First-principles data

compound & system & functional & remark & result \\
\hline
I-transfer step from adsorbed AlHI2 to the Mo(110) surface, AlHI2* → AlHI* + I* & - & harmonic transition-state theory on r2SCAN+rVV10//rev-vdW-DF2 & the same calculation in rev-vdW-DF2 missed its lab check on barriers; an adsorbate has partly split & log10 of the backward rate constant in site⁻¹ s⁻¹ at 300 °C and unit coverages 9.0 \\
reaction TiCl4* + SiCl3* → TiCl3* + SiCl4* on Si-terminated C49-TiSi2(021) (axes a < c < b) & - & harmonic transition-state theory on optB88-vdW//rev-vdW-DF2 & the same calculation in rev-vdW-DF2 missed its lab check on barriers; the surface itself rearranges; the path may rise further; only an estimate, as no saddle converged; further bonds break past the saddle & log10 of the backward rate constant in site⁻¹ s⁻¹ at 300 °C and unit coverages 12.5 \\
reaction Ir(EtCp)(chd)* → Ir(EtCp)* + chd* on Ir(111) & chd: 1,3-cyclohexadiene & harmonic transition-state theory on RPBE//rev-vdW-DF2 & the path may rise further; only an estimate, as no saddle converged & log10 of the backward rate constant in site⁻¹ s⁻¹ at 300 °C and unit coverages -15.0; log10 of the reactive uptake coefficient per gas-surface collision at T = 300 °C -17.6 \\
H2(ads) → 2 H(ads) on Ru(0001) & - & harmonic transition-state theory on RPBE//rev-vdW-DF2 & it probably has a faster way to split & log10 of the backward rate constant in site⁻¹ s⁻¹ at 300 °C and unit coverages 8.0; log10 of the reactive uptake coefficient per gas-surface collision at T = 300 °C 0.0 \\
CH3I* dissociation to CH3* + I* over the hexagonal MoSi2(10-11) surface with Si termination & - & harmonic transition-state theory on optB88-vdW//rev-vdW-DF2 & the same calculation in rev-vdW-DF2 missed its lab check on barriers; the surface itself rearranges & log10 of the backward rate constant in site⁻¹ s⁻¹ at 300 °C and unit coverages -7.2 \\
SiHCl3* → SiHCl2* + Cl* on Ni/Si-terminated NiSi(111) & - & harmonic transition-state theory on RPBE//rev-vdW-DF2 & a lower path, on which other bonds change too, may exist & log10 of the backward rate constant in site⁻¹ s⁻¹ at 300 °C and unit coverages -5.5; log10 of the reactive uptake coefficient per gas-surface collision at T = 300 °C -13.3 \\